DFT-LDA gives a nanosheet of 3R-NbSe2 (3 layers) a cleavage energy E_cl of 0.32 J m-2. DFT (PBEsol) gives substitutional N on the O site (next to 1 Nb and 1 V) in NbO4V in Imm2 (6.25% N) a density of states within about 0.4 eV of the Fermi energy of 0.342 states/eV per atom, a spin polarization around the Fermi energy of 70.92 %, a M_tot per cell of 6.853 μB and a maximum atom-resolved spin moment of 1.102 μB. vdW-DF-cx predicts that substitutional P on the Te site (next to 1 Cu and 3 Ga) in CuGaTe2 in R3m (25% P) has a density of states within about 0.4 eV of the Fermi energy of 0.267 states/eV per atom. DFT (PBEsol) gives neutral antisite Sb on the Bi sublattice (site 1 of 2) in a sheet of Bi2InSbTe6 (20-atom cell) a thickness excluding van der Waals radii of 7.356 Å, an average outward relaxation of the first-neighbor shell around the defect of -0.060 Å and a largest atomic shift in the host crystal of 0.094 Å. DFT (PBEsol) gives Hf2InO7Y in C2 a low-frequency dielectric constant of 10.5. DFT (PBE) gives Ga5InN6 in R3 a unit-cell parameter a of 5.682 Å and a cell parameter along the c axis of 15.99 Å. DFT (PBE) predicts that substitutional B on the Si site (site 2 of 4) in CGe5Si6 in Pmm2 (1 in 12) (remark: doubtful) has a substitution energy E_sub of 1.49 eV. DFT (PBE) gives Cs5Sr2Bi3 in I4/mmm a formation enthalpy of -0.53 eV atom⁻¹.